Computed values

[DFT-PBEsol] Co (Fm-3m), free-standing 2.2 nm thick (111) film, 11 atomic layers (remark: not checked against measurements): E − E_bulk per atom at 0 K = 0.145 eV atom⁻¹, effective surface energy γ_eff at 0 K (excess energy per nominal area) = 2.47 J/m^2
[r²SCAN on r²SCAN+rVV10 geometries] clean m-ZrO2(-111), Cl atom (in Cl2Hf; bonded to Hf) of the adsorbed product of the step HfCl3* → HfCl2* + Cl* (earlier: HfCl4 dissociates at its bond to Cl), adsorption density 0.75 nm⁻² (remark: the product may have lower forms): ground-state partial charge on Cl from Bader analysis = -0.62 e, net Bader charge of the core-ionized chlorine atom, core-hole charge included = 0.12 e, core-hole-induced increase in the adsorbate's Bader electron count (overestimates CT) = 0.29
[B3LYP-D4/C-PCM] first intermediate in the aqueous cleavage of the Ga-O bond of Ga(OH)2(H2O)-OGa(OH)2(H2O) (a cluster model of Ga2O3) by two HF, 3 further explicit waters, etchant at 1 mol/L, its parts already together, a path on which the metal first binds the new group; at this point: with the bond whole and a new group other than water on the metal: d(Ga–O) for the bond to the leaving group = 1.895 Å, new-bond length d(Ga–F) = 1.826 Å, angle subtended at the central atom by the added group and the leaving group = 122 degrees
[r²SCAN ΔSCF on r²SCAN+rVV10 geometries] α-cristobalite SiO2(101) with 4.9 single silanols per nm², V atom (in C6H14O3V; bonded to 3 O, and to O of the surface) of the adsorbed product of the step O-H* + VO(OiPr)3 → O-VO(OiPr)2* + iPrOH, coverage 0.61 per nm² (remark: its lab check passed, but had no case like this; its calibration, in a metal, may not carry over; the product may have lower forms; less sure for a transition metal in a compound): V 2p3/2 XPS peak position on a binding-energy scale zeroed at the adsorbate-free surface's vacuum level and calibrated with one measured line = 523.01 eV
[RPBE ΔSCF on r²SCAN+rVV10 geometries] bare Ru(0001) slab, Nb atom (bonded to 5 Cl, and to 3 Ru of the surface) of intact adsorbed NbCl5, adsorption density 0.99 nm⁻² (remark: its lab check passed, but had no case like this; its calibration, in a metal, may not carry over; less sure for a transition metal in a compound): Nb 3d5/2 XPS peak position on a Fermi-referenced binding-energy scale calibrated with one measured line = 204.14 eV
[r²SCAN+rVV10//PBE0-D3(BJ)] gas-phase reaction Co(iPr-amd)2 → Co(iPr-amd) + iPr-amd, iPr-amd: N,N'-diisopropylacetamidinate (remark: not checked against measurements): heat of reaction, ΔH, at 298 K = 399.8 kJ/mol
[ωB97M-V/SMD//B3LYP-D4] the second transition state in the aqueous cleavage of the Ge-H bond of Ge(OH)3-H by HF2⁻, 3 further explicit waters, etchant at 1 mol/L, associative path; at this point: Ge-H breaks and H transfer: WBI(Ge–H_leaving) = 0.30, net atomic charge of the germanium centre from intrinsic atomic orbitals = 1.69 e, q_IAO(leaving H) = -0.23 e
[rev-vdW-DF2//r²SCAN+rVV10] β-Si3N4(10-10) surface with 4.5 NH2 groups and 4.5 NH groups per nm², etch step (*N)3Si(NH2) + HF(g) + HF(g) → (*N)2SiF(NH2) + *NH + HF(g) (HF breaking the Si-N back bond, with a second HF as the proton's relay), computational cell spanning 1.32 nm² in the surface plane (remark: not checked against measurements; a better way to the gas may need less): desorption energy E_des of the volatile product = 0.91 eV
[HISS + transition-state theory with r²SCAN prefactors] an O vacancy in amorphous Ga2O3, 180-atom sample no. 7 (remark: a learned potential made the glass; not checked against measurements; corrected for the glass's own relaxation): E_a(D) of the defect (q = +2, 100–400 °C) = 2.02 eV, log10 of the diffusion pre-exponential factor D_0 in cm²/s, charge state +2, 100 to 400 °C = -0.5
[HSE06 on r²SCAN geometries] non-crystalline Ga-Zn oxide of metal composition Ga:Zn = 1:5, O atom (bonded to 1 Ga and 3 Zn; 3.42 Å from the defect) at an O vacancy holding one H (charge -1; as H on metal; the missing O was bonded to 4 Zn; nearest metals Zn at 1.4 Å, Zn at 1.6 Å, Zn at 1.8 Å, Zn at 2.2 Å and Zn at 3.6 Å) (remark: such values missed their lab check; a learned potential made the glass; metals trap two of the electrons, and in HSE06 such forms are almost never as stable as charge +1): ¹⁷O quadrupolar coupling constant C_Q = -2.77 MHz
[DFT-r2SCAN] In segregant at the coincidence interface between Cu(111) and β-Si3N4(0001), most favorable segregation site, 1 solute per 0.50 nm², supercell with 9:1 surface cells, rotation angle 0°, in-plane strains in Si3N4 of -0.3% and -0.3% (remark: an idealized interface, with no sites tried inside the Si3N4): nearest Cu neighbor distance of the In solute = 2.55 Å, nearest N neighbor distance of the In solute = 3.29 Å, nearest Si neighbor distance of the In solute = 3.44 Å, QTAIM charge of the In solute = 0.48 e, atomic magnetic moment of the In solute, Hirshfeld partitioning = 0.00 Bohr magnetons, Voronoi volume of the In solute = 14.9 Å3
[r²SCAN+rVV10] MgO(100) at zero adsorbate coverage, reaction MgCl2(NH3)* + NH3(g) → MgCl2(NH3)2* at a top Mg atom (originally bonded to 5 O), simulation cell with a 1.41 nm² cross-section parallel to the surface (remark: not checked against measurements; a state may be metastable): reaction energy of the ligand's uptake = -0.63 eV
[ωB97X-D3(BJ)] gaseous TaCl5(py)⁺, doublet, cation of: pentachloro(pyridine)tantalum: maximum Hirshfeld net spin (α − β) at any one chlorine centre = 0.50, Hirshfeld spin population on the pyridine ligand = 0.00
[HSE06-D3(BJ) on r²SCAN+rVV10 geometries] 5-layer stack of WS2 in AbA BaB CbC BaB AbA stacking, stacking sequence read from the bottom up, capital letters denote anions (remark: not checked against measurements): potential step (top vacuum minus bottom vacuum) = 0.0 mV, 2D sheet polarization normal to the plane (positive toward the top) = 0.000 pC/m
[r²SCAN with HSE06 band edges] ZnSe, Au atom occupying a Zn lattice site (Au_Zn) (remark: a further charge may be stable; this method missed its lab check): highest stable defect charge state = 0.00 e, lowest stable charge state = -1 e
[rev-vdW-DF2] the reaction AlCl2* + NiCl2* → AlCl3* + NiCl* on Al/Ni-terminated NiAl(110) (remark: the saddle is only one stage's, and another may be higher; DFT didn't follow the whole path): nickel-chlorine distance in the activated complex (bond being broken) = 4.17 Å, TS Al···Cl distance (bond formation) = 2.17 Å, abs(ν_imag) at the TS, rigid slab = 24 cm^-1, q_Bader(ads) at the TS = -1.40 e, ΔE_ZPE‡ for the forward reaction = 0.00 eV
[DFT-r2SCAN] Si dangling bond (backed by three O) with added F near the interface of SiO2 on Si(001) (model 4), within non-crystalline SiO2, 3.3 Å from interface no. 1 (remark: one site in one model; shallow levels aren't counted; a lower structure may be missing): charge state of lowest formation energy over the whole Si band gap = 0.00 e
[scalar-relativistic r²SCAN] an isolated pair of neutral Br and W atoms, lowest electronic state found, spin-unrestricted: expectation value of S² at a separation of 0.8 Å = 0.76, expectation value of S² at a separation of 0.9 Å = 0.76, expectation value of S² at a separation of 1 Å = 0.76, expectation value of S² at a separation of 1.1 Å = 0.75, expectation value of S² at a separation of 1.2 Å = 0.75, expectation value of S² at a separation of 1.3 Å = 0.75
[DFT-PBEsol] clean Si(001)-(2×1) surface, band of the symmetric Si-H stretch of SiH3 bonded to Sn (one mode per cell) at the reacting site after the step SiH4(g) → SiH3* + H* (at the two atoms of one dimer (bare Si and bare Sn)), cell covering 2.4 square nanometres (remark: the product may have lower forms): ⟨d⟩ of the stretching bonds = 1.499 Å
[DFT-r2SCAN] (Ga, Ta):Hf0.5Zr0.5O2, antipolar orthorhombic Pbca, Ga/(all cations) = 6.25%, Ta/(all cations) = 6.25%, 0 GPa, Hf14Zr14Ga2Ta2O64 quasirandom supercell, single configuration (remark: not checked against measurements): energy difference from the polar Pca2_1 phase, E − E(Pca2_1) = 5.9 meV per formula unit
[r²SCAN+rVV10] Li/P co-substituted wurtzite AlN with cation-site fractions of 4.17% Li and 4.17% P, 0 GPa, Al44Li2P2N48 quasirandom supercell, single configuration: average Born dynamical charge of Al transverse to the c axis = 2.55 e, mean Born dynamical charge of Al along [0001] or [001] (c axis) = 2.70 e, average Born dynamical charge of Li transverse to the c axis = 0.89 e, mean Born dynamical charge of Li along [0001] or [001] (c axis) = 0.97 e, average Born dynamical charge of P transverse to the c axis = 3.39 e, mean Born dynamical charge of P along [0001] or [001] (c axis) = 3.49 e
[HSE06 (partly with r²SCAN force constants) + T-matrix and Boltzmann transport] GaAs, H interstitial (H_i), q = +1, n_def = 1 × 10²⁰ cm⁻³, no scattering by free carriers (remark: the same calculation in r2SCAN missed its lab check on dopants that give free carriers; the defect's scattering is probably a little low; from a small supercell, whose images affect the defect strongly; rough, as an atom is too loosely held to be harmonic): mean defect-induced phonon scattering rate at 0.5 THz = 0.052 ns⁻¹, mean defect-induced phonon scattering rate at 1 THz = 1.3 ns⁻¹, mean defect-induced phonon scattering rate at 1.5 THz = 24 ns⁻¹, mean defect-induced phonon scattering rate at 2 THz = 59 ns⁻¹, mean defect-induced phonon scattering rate at 3 THz = 26 ns⁻¹, mean defect-induced phonon scattering rate at 4 THz = 4.8 ns⁻¹
[r²SCAN-D4/SMD//B3LYP-D4 with no outer waters] aqueous conversion of [NbO(C2O4)(OH)(H2O)2] (distorted octahedral, singlet, ligand bound by 2 carboxyl O) to [NbO(C2HO4)(OH)2(H2O)2] (octahedral, singlet, ligand bound by 1 carboxyl O, protonated at carboxyl O), balanced by liquid water; ligand, in any protonation state: oxalate (remark: not checked against measurements): standard Gibbs free energy change at 25 °C = 14.3 kJ/mol
[DFT-r2SCAN] non-crystalline Ga-Zn oxide of metal composition Ga:Zn = 1:1, O atom (neighbours Ga at 1.84 Å (which has 4 O), Zn at 1.92 Å (4 O), Zn at 2.10 Å (4 O), Zn at 2.21 Å (4 O); 2.52 Å from the defect) at interstitial H (charge -1; as H on metal; nearest metals Zn at 1.7 Å, Zn at 1.8 Å, Ga at 2.5 Å, Zn at 3.1 Å and Ga at 3.3 Å) (remark: not checked against measurements; a learned potential made the glass; usually not the lowest form at this charge; without the cell's charged background, about 0.2 eV higher per unit of positive charge; with the core hole its sign may differ): initial-state ΔBE(O 1s) vs. the O mean in the defect-free film = -0.41 eV, initial-state contribution to the O 1s binding energy shift, referenced to the same atom with no defect present = -0.69 eV